Calculated properties

With r2SCAN+D4, we obtain for skippenite (Bi2TeSe2) (R-3m) a magnetic moment of 0.0 μB/atom. With r2SCANh, we obtain for MgZnSi2As4 (I-4) a magnetic moment of 0.0 μB/atom. With DFT (r2SCAN), we obtain for MgNiAl4 (Pmma) a magnetic moment of 0.0 μB/atom. With DFT (PBEsol), we obtain for tetragonal dimolybdenum nitride a magnetic moment of 0.0 μB/atom. With DFT (r2SCAN), we obtain for Li4Co3Ti3Nb2O16 (Cm) a magnetic moment of 0.0 μB/atom. Calculations on tetragonal Mn6AgGeN2 (P4/mmm) with DFT (r2SCAN) yield a magnetic moment of 0.0 μB/atom. With DFT (r2SCAN), we obtain for tetragonal CaCu2O4 (I4_1/a) a magnetic moment of 0.0 μB/atom. With r2SCAN+D4, we obtain for rhombohedral Sb8S3 (R-3m) a magnetic moment of 0.0 μB/atom. With DFT (r2SCAN), we obtain for hexagonal PrNiZn (P-62m) (remark: 4f moments left out) a magnetic moment of 0.0 μB/atom. With DFT (LDA), we obtain for hexagonal CdTi4N3 (P6_3/mmc) a magnetic moment of 0.0 μB/atom. With DFT (r2SCAN), we obtain for PmZn2Al2 (I4/mmm) (remark: 4f moments left out) a magnetic moment of 0.0 μB/atom. With DFT (r2SCAN), we obtain for orthorhombic Ti3GaN (Cmcm) a magnetic moment of 0.0 μB/atom. With r2SCAN+U, we obtain for triclinic Sr23Ni24CrO72 (P1) (remark: the magnetic order is undecided) a magnetic moment of 0.0 μB/atom. Calculations on tetragonal Cu4TiS4 (I-42m) with DFT (r2SCAN) yield a magnetic moment of 0.0 μB/atom. With DFT (r2SCAN), we obtain for orthorhombic BaPd4B (Pnma) a magnetic moment of 0.0 μB/atom. Calculations on cubic VRu2Be (Fm-3m) with DFT (r2SCAN) yield a magnetic moment of 0.0 μB/atom. With DFT (PBEsol), we obtain for Y6Pd2Zn (Immm) a magnetic moment of 0.0 μB/atom. With DFT (r2SCAN), we obtain for rhombohedral Zr4C3N (R-3m) a magnetic moment of 0.0 μB/atom. Calculations on orthorhombic KCuZrS3 (Cmcm) with r2SCAN+rVV10 yield a magnetic moment of 0.0 μB/atom. Calculations on tetragonal PrBi2O4Br (P4/mmm) with hybrid DFT (HSE06) (remark: 4f moments left out) yield a magnetic moment of 0.0 μB/atom. Calculations on Ba7CdSn12O32 (Cm) with r2SCANh yield a magnetic moment of 0.0 μB/atom. Calculations on orthorhombic Ba2F5 (Ibam) with r2SCAN+rVV10 (remark: the magnetic order is undecided) yield a magnetic moment of 0.1 μB/atom. With r2SCAN+rVV10, we obtain for tetragonal BaCaBi (I4/mmm) a magnetic moment of 0.1 μB/atom. Calculations on tetragonal Sr3Er2O5Br2 (I4/mmm) with DFT (r2SCAN) (remark: 4f moments left out) yield a magnetic moment of 0.0 μB/atom.